Relaxed structures from a DFT study of interstitial O near the interface of amorphous ZrO2 on amorphous Al2O3

They can include metastable forms and reference structures, such as a clean host or a free molecule. Learned potentials proposed many of the starting structures, and made any amorphous part.

A periodic cell (Al52O159Zr40, charge +2), relaxed in r2SCAN:
251
Lattice="11 0 0 0 11 0 0 0 23.5601" pbc="T T T"
O 0.701 4.511 0.107
Zr 0.005 6.537 0.179
Zr 1.118 9.473 0.288
Zr 4.606 2.235 0.411
O 2.321 0.142 0.512
O 9.598 3.084 0.509
O 3.828 5.372 0.505
O 6.928 7.184 0.525
Zr 8.099 1.79 0.778
O 9.85 8.146 1.009
Zr 7.91 8.861 1.029
Zr 4.402 9.998 1.037
O 1.354 7.649 1.444
O 4.295 7.749 1.442
O 8.495 10.908 1.392
O 0.836 1.911 1.631
O 7.443 4.946 1.556
O 6.208 9.775 1.787
Zr 5.395 5.75 1.885
O 4.312 1.029 1.987
O 4.999 3.633 2.018
Zr 10.988 3.769 2.136
O 10.186 5.736 2.082
O 0.577 9.964 2.247
O 6.957 1.627 2.573
Zr 2.016 0.588 2.749
O 3.193 9.818 2.704
Zr 10.637 8.188 2.909
O 1.657 4.286 2.989
O 8.459 8.968 3.109
Zr 8.348 5.334 3.328
Zr 2.963 7.87 3.264
O 3.943 6.099 3.372
O 6.684 6.665 3.373
Zr 7.395 10.776 3.363
Zr 5.185 2.332 3.573
O 9.531 3.567 3.607
O 1.183 7.067 3.928
O 3.284 1.578 4.104
O 6.996 3.934 4.21
O 9.001 0.657 4.298
O 9.424 6.97 4.315
O 0.985 0.723 4.504
Zr 2.712 4.856 4.539
O 6.095 9.598 4.488
O 4.452 3.846 4.705
O 10.973 9.051 4.814
Zr 7.481 7.936 4.883
Zr 8.367 2.505 5.044
O 6.479 1.487 5.176
O 3.435 8.303 5.202
Zr 10.403 10.806 5.538
O 1.758 3.345 5.609
Zr 0.07 7.135 5.744
O 7.538 6.006 5.762
O 8.59 9.459 5.807
Zr 2.394 1.413 5.968
Zr 5.886 4.717 5.958
O 1.647 5.837 6.043
Zr 4.809 9.446 6.142
O 4.222 0.426 6.297
O 10.082 2.016 6.287
O 10.172 5.395 6.446
O 4.191 5.85 6.408
O 7.689 3.492 6.726
O 6.452 8.287 6.658
O 1.467 10.805 6.803
O 4.887 3.204 7.155
Zr 0.67 4.101 7.165
O 0.997 8.04 7.34
Zr 5.876 1.388 7.367
Zr 2.889 6.894 7.482
O 7.884 0.723 7.612
Zr 8.432 5.309 7.612
O 10.072 10.422 7.59
Zr 7.907 9.478 7.704
O 1.571 2.337 7.924
O 5.87 10.347 7.94
O 6.36 5.325 8.023
O 8.904 7.492 7.977
O 3.686 8.76 7.952
Zr 9.619 1.549 8.248
O 9.979 3.736 8.435
Zr 0.917 9.848 8.392
O 1.494 5.46 8.455
O 4.014 1.018 8.946
Zr 5.032 4.158 8.96
O 6.202 2.426 9.207
O 3.918 6.175 9.327
O 0.127 0.694 9.523
Zr 4.372 10.062 9.486
O 3.163 3.705 9.719
O 8.548 5.551 9.671
O 8.748 9.523 9.707
Zr 2.24 1.754 9.802
O 6.134 8.515 9.931
O 2.266 10.405 9.913
Zr 9.413 7.38 9.998
O 8.984 2.084 10.096
O 1.66 7.674 10.066
O 0.375 8.384 10.112
Zr 2.051 5.347 10.377
Zr 9.606 3.987 10.622
O 0.835 3.711 10.667
Zr 4.992 7.183 10.786
O 5.792 10.911 10.817
O 5.573 4.153 11.01
Zr 5.619 1.893 11.079
O 10.678 6.01 11.102
O 3.84 8.797 11.19
Zr 7.418 9.721 11.241
Zr 10.239 0.805 11.438
O 3.701 1.734 11.475
O 8.476 7.877 11.654
O 1.298 1.438 11.798
Zr 1.724 8.96 11.825
O 3.24 6.509 11.913
O 8.245 0.416 11.974
O 10.163 2.664 12.22
O 8.291 4.411 12.166
O 6.305 6.512 12.181
Al 6.575 4.738 12.293
O 0.031 10.047 12.295
Al 0.849 3.196 12.408
O 2.856 5.162 12.457
Al 2.759 1.306 12.942
O 6.483 2.206 12.897
Al 10.734 6.236 12.9
O 1.11 7.405 13.05
Al 7.58 7.366 13.178
O 6.992 9.123 13.171
O 0.425 4.69 13.358
O 2.183 10.473 13.382
Al 8.165 1.413 13.516
O 2.182 2.939 13.582
O 9.083 6.34 13.7
O 4.259 0.7 13.828
Al 2.775 6.571 13.838
O 9.854 0.742 13.859
O 6.642 4.638 14.059
O 3.497 8.24 14.135
Al 0.33 10.692 14.094
Al 8.433 4.58 14.175
Al 5.641 1.607 14.377
O 8.704 2.852 14.469
Al 3.632 10.057 14.469
O 4.406 5.925 14.564
O 7.041 0.533 14.681
Al 6.874 9.766 14.825
Al 1.484 4.08 14.901
O 6.777 7.314 14.9
O 0.886 1.186 15.085
Al 10.25 2.12 15.139
Al 4.915 7.592 15.149
Al 5.395 4.668 15.293
O 1.958 5.817 15.274
O 5.205 9.514 15.386
O 10.835 9.627 15.394
O 5.216 2.865 15.546
O 10.849 3.778 15.649
O 8.223 9.194 15.809
O 8.431 5.214 15.976
O 3.069 10.806 15.972
Al 8.201 7.319 16.081
O 2.41 3.189 16.189
Al 2.196 1.345 16.253
O 9.972 7.086 16.381
O 9.633 1.203 16.51
Al 9.308 10.415 16.558
Al 10.228 5.189 16.656
Al 0.054 8.451 16.691
O 4.327 7.364 16.806
Al 2.232 6.258 17.014
O 5.824 4.914 17.05
Al 4.314 10.34 17.225
Al 5.48 2.438 17.319
O 1.629 7.936 17.343
O 5.282 0.761 17.442
O 7.23 2.868 17.528
Al 7.614 4.682 17.51
O 0.685 5.55 17.588
Al 8.487 1.664 17.74
O 7.352 7.153 17.658
O 10.331 9.685 17.819
O 7.994 10.982 17.791
O 2.437 1.543 17.962
Al 2.503 3.39 17.982
Al 5.606 7.624 17.968
O 9.54 4.393 18.138
O 3.158 5.196 18.095
O 5.515 9.351 18.177
O 2.949 10.084 18.421
O 4.363 3.168 18.571
Al 4.866 4.985 18.627
Al 2.106 8.665 18.887
Al 6.864 10.242 18.875
O 1.122 3.564 19.141
O 9.111 2.045 19.314
Al 0.099 5.069 19.254
O 7.564 5.123 19.263
O 5.298 6.595 19.338
Al 7.998 6.959 19.441
Al 10.651 10.373 19.424
Al 2.622 0.517 19.472
O 9.726 6.848 19.666
O 7.639 8.842 19.658
O 0.799 0.637 19.753
Al 8.765 3.828 19.769
O 0.653 8.988 19.854
O 3.012 7.91 20.173
O 6.654 0.42 20.257
O 1.072 6.225 20.262
Al 0.921 2.32 20.381
O 5.283 4.428 20.427
O 2.68 2.014 20.489
Al 3.913 3.221 20.586
Al 10.974 7.565 20.629
O 9.394 10.756 20.571
Al 8.223 1.263 20.694
O 10.204 4.219 20.741
O 3.691 10.649 20.777
O 7.775 3.013 21.024
Al 2.658 6.311 21.029
Al 5.733 6.065 21.117
O 7.262 6.969 21.17
Al 3.935 8.901 21.346
Al 5.237 0.291 21.436
O 2.937 4.541 21.369
Al 7.207 8.707 21.358
O 5.004 2.22 21.598
O 5.625 9.373 21.659
Al 6.328 3.447 21.817
O 4.354 6.948 21.894
O 0.395 2.404 22.095
O 0.068 8.095 22.336
Al 9.463 10.606 22.324
O 8.415 1.003 22.474
Al 10.306 3.851 22.54
O 6.372 5.054 22.535
O 8.318 9.282 22.595
O 1.998 6.406 22.757
O 9.376 5.507 22.929
O 3.124 8.893 23.04
O 0.014 10.948 23.047
Al 2.478 4.551 23.137
O 5.093 0.338 23.226
O 2.729 2.777 23.447
Al 1.246 1.529 23.454
O 6.541 2.707 23.491
Al 7.702 5.701 23.479
Al 3.502 7.091 23.518

A periodic cell (Al52O159Zr40, charge +2), relaxed in r2SCAN:
251
Lattice="11 0 0 0 11 0 0 0 23.5601" pbc="T T T"
O 0.693 4.505 0.096
Zr 0 6.533 0.178
Zr 1.116 9.468 0.291
Zr 4.606 2.23 0.414
O 2.328 0.131 0.517
O 9.592 3.077 0.501
O 3.819 5.374 0.516
O 6.916 7.183 0.535
Zr 8.092 1.773 0.775
O 9.843 8.132 1.022
Zr 7.909 8.867 1.04
Zr 4.399 9.996 1.06
O 1.343 7.642 1.446
O 8.498 10.895 1.375
O 4.287 7.751 1.464
O 0.828 1.889 1.619
O 7.45 4.95 1.564
O 6.204 9.778 1.811
Zr 5.406 5.745 1.886
O 4.287 1.035 1.998
O 5.006 3.632 2.006
Zr 10.969 3.739 2.101
O 10.188 5.715 2.084
O 0.593 9.961 2.244
O 6.935 1.601 2.544
Zr 2.04 0.596 2.75
O 3.211 9.817 2.76
O 1.667 4.233 2.936
Zr 10.664 8.177 2.907
O 8.456 8.962 3.11
Zr 8.375 5.328 3.336
Zr 3.006 7.866 3.323
O 3.952 6.093 3.387
O 6.686 6.649 3.383
Zr 7.382 10.774 3.401
Zr 5.207 2.349 3.578
O 9.541 3.55 3.59
O 1.233 7.016 3.931
O 3.319 1.602 4.132
O 9.059 0.637 4.227
O 7.003 3.875 4.165
O 9.471 6.975 4.305
O 1.011 0.728 4.487
Zr 2.67 4.817 4.481
O 6.09 9.558 4.505
O 4.477 3.928 4.671
O 0.026 9.027 4.811
Zr 7.522 7.926 4.863
Zr 8.401 2.451 5.004
O 6.53 1.403 5.117
O 3.508 8.178 5.295
Zr 10.429 10.794 5.532
O 1.749 3.34 5.613
O 7.633 5.958 5.676
Zr 0.134 7.119 5.747
O 8.602 9.502 5.761
Zr 6.005 4.675 5.901
Zr 2.412 1.399 5.973
O 1.753 5.843 6.075
Zr 4.854 9.412 6.194
O 10.074 1.923 6.284
O 4.219 0.383 6.368
O 10.277 5.346 6.401
O 7.756 3.477 6.654
O 6.513 8.231 6.653
O 1.432 10.801 6.764
O 4.253 5.629 6.852
O 4.935 3.134 7.03
Zr 0.761 4.119 7.22
O 1.023 8.041 7.342
Zr 5.876 1.357 7.459
Zr 8.535 5.292 7.587
Zr 2.906 6.911 7.573
O 10.069 10.401 7.603
O 7.878 0.715 7.687
Zr 7.949 9.467 7.675
O 1.661 2.312 7.921
O 6.523 5.283 7.947
O 8.998 7.454 7.918
O 3.708 8.761 7.986
O 5.915 10.26 7.976
Zr 9.628 1.542 8.259
O 10.035 3.726 8.419
Zr 0.939 9.851 8.389
O 1.529 5.504 8.535
Zr 4.929 4.328 8.686
O 4.231 1.049 9.068
O 6.235 2.605 9.125
O 0.108 0.692 9.542
O 3.898 6.242 9.506
Zr 4.407 9.981 9.571
O 3.251 3.682 9.703
O 8.599 5.552 9.652
O 8.646 9.421 9.673
Zr 2.254 1.735 9.827
O 2.321 10.519 9.776
Zr 9.425 7.375 9.994
O 1.643 7.76 10.05
O 9.014 2.121 10.129
O 0.341 8.445 10.116
O 5.926 8.462 10.199
Zr 2.11 5.307 10.45
O 0.925 3.652 10.644
Zr 9.578 4.012 10.665
O 5.68 4.215 10.788
O 5.842 10.939 10.826
Zr 5.525 1.892 10.882
O 10.703 6.007 11.12
Zr 4.746 7.129 11.194
O 3.705 8.939 11.336
Zr 7.382 9.662 11.261
Zr 10.228 0.851 11.477
O 3.649 1.731 11.48
O 8.572 7.888 11.705
O 1.284 1.42 11.826
O 4.684 4.766 11.776
Zr 1.658 8.906 11.9
O 8.246 0.398 11.953
O 8.208 4.392 12.147
O 2.909 6.46 12.067
O 10.214 2.765 12.286
O 6.387 6.559 12.255
O -0.001 10.085 12.295
Al 0.924 3.186 12.399
Al 6.484 4.756 12.364
O 6.386 2.254 12.777
Al 10.763 6.255 12.91
Al 2.745 1.266 12.953
O 0.777 4.82 13.213
Al 7.653 7.372 13.211
O 0.964 7.543 13.242
O 7.024 9.119 13.209
O 2.134 10.468 13.432
Al 8.101 1.425 13.463
O 2.241 2.92 13.59
O 9.127 6.259 13.709
O 4.24 0.673 13.809
O 9.826 0.776 13.83
Al 2.688 6.664 13.867
O 6.623 4.633 14.118
O 3.503 8.261 14.146
Al 0.301 10.709 14.093
Al 8.397 4.574 14.21
Al 5.591 1.66 14.282
O 8.636 2.842 14.451
O 4.364 5.924 14.522
Al 3.619 10.071 14.483
O 6.979 0.575 14.622
Al 6.854 9.812 14.832
Al 1.528 4.103 14.875
O 6.789 7.301 14.924
O 0.853 1.214 15.082
Al 10.212 2.145 15.088
Al 4.921 7.584 15.151
Al 5.341 4.667 15.302
O 1.96 5.84 15.298
O 5.197 9.517 15.402
O 10.793 9.67 15.414
O 5.163 2.854 15.533
O 10.812 3.865 15.475
O 8.193 9.233 15.827
O 8.417 5.215 15.994
O 3.065 10.834 15.982
Al 8.174 7.364 16.122
O 2.361 3.208 16.203
Al 2.162 1.359 16.255
O 9.944 7.113 16.389
O 9.614 1.243 16.489
Al 10.206 5.206 16.632
Al 9.308 10.444 16.56
Al 0.035 8.473 16.696
O 4.316 7.346 16.8
O 5.796 4.914 17.05
Al 2.219 6.268 17.035
Al 4.301 10.351 17.238
Al 5.461 2.429 17.308
O 1.608 7.945 17.353
O 5.285 0.753 17.501
O 7.206 2.872 17.517
Al 7.59 4.679 17.505
O 0.665 5.544 17.571
Al 8.475 1.683 17.733
O 7.325 7.164 17.678
O 7.989 0.001 17.791
O 10.32 9.705 17.828
O 2.426 1.549 17.961
Al 2.492 3.395 17.994
Al 5.578 7.623 17.98
O 9.54 4.375 18.119
O 3.138 5.201 18.113
O 5.493 9.347 18.186
O 2.933 10.087 18.425
O 4.35 3.171 18.566
Al 4.851 4.981 18.633
Al 2.088 8.672 18.9
Al 6.843 10.259 18.865
O 1.108 3.567 19.143
Al 0.084 5.069 19.244
O 9.099 2.047 19.311
O 7.562 5.124 19.253
O 5.274 6.59 19.346
Al 7.985 6.966 19.444
Al 10.641 10.38 19.434
Al 2.615 0.521 19.476
O 9.715 6.845 19.659
O 7.629 8.857 19.656
O 0.793 0.64 19.756
Al 8.758 3.827 19.762
O 0.636 8.99 19.863
O 2.999 7.916 20.182
O 6.645 0.422 20.264
O 1.064 6.225 20.254
Al 0.913 2.323 20.382
O 5.282 4.423 20.431
O 2.673 2.019 20.488
Al 3.909 3.221 20.595
Al 10.961 7.561 20.63
O 9.386 10.762 20.578
Al 8.215 1.262 20.693
O 10.194 4.222 20.735
O 3.68 10.651 20.787
O 7.771 3.017 21.024
Al 2.647 6.313 21.033
Al 5.721 6.066 21.125
O 7.248 6.975 21.164
Al 5.231 0.287 21.446
O 2.933 4.543 21.373
Al 7.201 8.716 21.355
Al 3.928 8.901 21.358
O 4.997 2.218 21.608
O 5.617 9.373 21.662
Al 6.325 3.447 21.822
O 4.344 6.949 21.903
O 0.388 2.401 22.093
O 0.057 8.086 22.338
Al 9.456 10.604 22.331
O 8.406 1.001 22.471
Al 10.297 3.849 22.53
O 6.367 5.056 22.541
O 8.315 9.275 22.597
O 1.991 6.404 22.761
O 9.368 5.504 22.929
O 0.018 10.944 23.039
Al 2.475 4.548 23.141
O 3.122 8.889 23.054
O 5.096 0.33 23.24
Al 1.245 1.515 23.446
O 2.727 2.771 23.446
O 6.54 2.705 23.49
Al 7.698 5.704 23.486
Al 3.492 7.092 23.534

A periodic cell (Al52O159Zr40, charge +1, net moment 1 μB), relaxed in r2SCAN:
251
Lattice="11 0 0 0 11 0 0 0 23.5601" pbc="T T T"
O 0.712 4.515 0.105
Zr 0.014 6.54 0.185
Zr 1.124 9.475 0.289
Zr 4.614 2.25 0.43
O 2.318 0.149 0.489
O 9.598 3.093 0.509
O 3.857 5.36 0.477
O 6.938 7.167 0.536
Zr 8.097 1.797 0.789
O 9.846 8.151 0.992
Zr 7.9 8.863 0.999
Zr 4.402 10.005 1.023
O 1.35 7.647 1.442
O 4.298 7.737 1.429
O 8.495 10.915 1.376
O 0.837 1.928 1.616
O 7.435 4.93 1.579
O 6.208 9.777 1.762
Zr 5.387 5.748 1.908
O 4.293 1.033 1.988
O 4.984 3.638 2.042
O 10.178 5.745 2.082
Zr 10.972 3.779 2.154
O 0.559 9.964 2.232
O 6.919 1.617 2.564
O 3.162 9.815 2.65
Zr 2 0.596 2.737
Zr 10.606 8.192 2.908
O 1.639 4.311 2.991
O 8.445 8.964 3.076
Zr 2.936 7.868 3.228
Zr 8.323 5.336 3.364
O 3.922 6.095 3.373
O 6.661 6.68 3.363
Zr 7.393 10.773 3.366
Zr 5.157 2.332 3.605
O 9.506 3.581 3.621
O 1.158 7.07 3.926
O 3.246 1.591 4.095
O 6.957 3.947 4.226
O 8.983 0.707 4.265
O 9.397 6.98 4.314
O 0.937 0.745 4.461
O 6.06 9.614 4.456
Zr 2.684 4.873 4.561
O 4.412 3.848 4.75
O 10.931 9.062 4.808
Zr 7.453 7.95 4.865
Zr 8.311 2.519 5.065
O 3.409 8.367 5.118
O 6.429 1.509 5.19
Zr 10.364 10.832 5.533
O 1.692 3.357 5.585
O 7.505 6.018 5.746
Zr 0.065 7.15 5.744
O 8.524 9.54 5.727
Zr 2.322 1.412 5.96
Zr 5.835 4.747 6.011
O 1.644 5.859 6.071
Zr 4.758 9.452 6.12
O 4.16 0.426 6.271
O 10.033 2.008 6.306
O 10.163 5.413 6.439
O 4.172 5.906 6.465
O 6.42 8.303 6.622
O 7.692 3.526 6.74
O 1.324 10.849 6.77
O 4.854 3.246 7.227
Zr 0.653 4.12 7.171
O 0.98 8.06 7.33
Zr 5.757 1.389 7.434
O 7.784 0.778 7.623
Zr 8.419 5.346 7.609
Zr 2.84 6.905 7.602
Zr 7.837 9.535 7.646
O 9.954 10.445 7.588
O 1.583 2.362 7.893
O 8.879 7.533 7.912
O 3.669 8.769 7.925
O 5.818 10.325 7.948
O 6.357 5.321 8.038
Zr 9.519 1.6 8.262
O 9.957 3.756 8.433
Zr 0.776 9.849 8.402
O 1.51 5.444 8.466
O 3.954 0.979 8.862
Zr 5.031 4.201 9.047
O 6.137 2.422 9.272
O 3.977 6.156 9.428
O 0.023 0.758 9.511
Zr 4.317 10.026 9.506
O 8.491 9.527 9.637
O 8.55 5.593 9.655
Zr 2.233 1.782 9.755
O 3.15 3.705 9.789
Zr 9.38 7.5 9.944
O 2.181 10.43 9.852
O 1.942 7.556 9.982
O 5.888 8.503 10.122
O 0.06 8.699 10.051
O 8.933 2.174 10.152
Zr 1.991 5.375 10.427
O 0.773 3.724 10.613
Zr 9.58 4.069 10.629
O 5.753 10.952 10.768
O 5.54 4.103 11.118
O 10.657 6.082 11.068
Zr 4.706 7.186 11.058
Zr 5.642 1.905 11.169
Zr 7.302 9.719 11.242
O 3.666 8.932 11.305
O 3.708 1.671 11.425
Zr 10.189 0.911 11.462
Zr 1.546 9.049 11.544
O 8.444 7.908 11.642
O 1.29 1.475 11.734
O 8.195 0.435 11.994
O 3.061 6.243 11.994
O 8.239 4.434 12.217
O 6.256 6.517 12.237
O 10.195 2.791 12.304
O 10.953 10.158 12.275
Al 0.904 3.224 12.364
Al 6.52 4.759 12.376
Al 10.765 6.317 12.844
Al 2.748 1.268 12.883
O 6.483 2.188 13.017
O 1.024 7.597 13.004
O 0.836 4.898 13.127
Al 7.584 7.368 13.145
O 6.944 9.105 13.185
O 2.135 10.518 13.375
O 2.218 2.897 13.536
Al 8.155 1.388 13.577
O 4.292 0.647 13.746
O 9.122 6.336 13.693
Al 2.566 6.796 13.696
O 9.866 0.792 13.858
O 3.522 8.302 14.107
Al 0.342 10.709 14.062
O 6.624 4.638 14.154
Al 8.435 4.57 14.183
O 4.263 6.067 14.207
Al 5.664 1.456 14.422
Al 3.606 10.086 14.421
O 8.68 2.846 14.533
O 7.08 0.434 14.728
O 3.977 4.728 14.735
Al 1.727 4.184 14.811
O 6.772 7.334 14.906
Al 6.89 9.666 14.861
O 0.905 1.191 15.086
Al 10.307 2.171 15.099
Al 4.9 7.602 15.11
O 1.914 6.004 15.226
O 10.933 3.899 15.407
Al 5.511 4.308 15.45
O 5.2 9.5 15.432
O 10.851 9.648 15.383
O 5.342 2.554 15.758
O 8.266 9.159 15.839
O 8.472 5.217 15.972
O 3.178 10.895 15.959
Al 8.244 7.283 16.068
Al 2.209 1.376 16.236
O 2.402 3.202 16.187
O 10.022 7.081 16.366
O 9.721 1.242 16.508
Al 9.352 10.43 16.546
Al 10.318 5.201 16.582
O 4.323 7.182 16.722
Al 0.091 8.456 16.672
Al 2.331 6.279 16.974
O 5.901 4.843 17.098
Al 4.325 10.284 17.234
O 1.665 7.939 17.346
Al 5.597 2.262 17.532
Al 7.7 4.7 17.549
O 0.766 5.525 17.549
O 7.378 7.079 17.633
O 7.306 2.844 17.656
O 8.05 0.016 17.778
O 5.418 0.576 17.797
Al 8.617 1.678 17.774
O 10.375 9.687 17.808
O 2.506 1.546 17.945
Al 5.615 7.506 17.901
Al 2.53 3.391 17.972
O 9.599 4.39 18.095
O 3.205 5.149 18.084
O 5.489 9.211 18.107
O 2.943 10.077 18.397
O 4.415 3.107 18.611
Al 4.903 4.916 18.646
Al 6.749 10.328 18.754
Al 2.108 8.663 18.896
O 1.141 3.543 19.123
Al 0.153 5.061 19.213
O 7.639 5.138 19.295
O 5.306 6.543 19.306
O 9.231 2.043 19.359
Al 8.017 7.014 19.422
Al 10.663 10.364 19.423
Al 2.644 0.517 19.459
O 9.741 6.909 19.641
O 7.598 8.907 19.567
O 0.82 0.631 19.718
Al 8.811 3.83 19.784
O 0.676 8.996 19.873
O 1.098 6.235 20.228
O 3.039 7.911 20.162
O 6.682 0.415 20.271
Al 0.916 2.305 20.368
O 5.3 4.416 20.441
O 2.679 2.006 20.494
Al 3.916 3.208 20.61
Al 10.992 7.565 20.628
O 9.42 10.745 20.583
Al 8.254 1.247 20.692
O 10.243 4.252 20.738
O 3.716 10.652 20.749
O 7.785 2.996 20.991
Al 2.681 6.311 21.016
Al 5.777 6.073 21.096
O 7.261 7.041 21.117
Al 7.216 8.784 21.276
Al 3.954 8.908 21.337
Al 5.255 0.3 21.439
O 2.94 4.539 21.357
O 5.02 2.217 21.599
O 5.631 9.392 21.67
Al 6.351 3.447 21.807
O 4.382 6.94 21.872
O 0.394 2.403 22.084
O 0.084 8.085 22.335
Al 9.467 10.611 22.338
O 8.433 1.02 22.477
Al 10.323 3.86 22.543
O 6.447 5.066 22.492
O 8.31 9.295 22.568
O 2.019 6.406 22.745
O 9.386 5.507 22.933
O 3.14 8.89 23.023
O 0.022 10.948 23.044
Al 2.486 4.553 23.129
O 5.095 0.357 23.228
Al 1.251 1.536 23.446
O 2.74 2.78 23.433
O 6.547 2.727 23.489
Al 7.723 5.684 23.516
Al 3.535 7.085 23.494
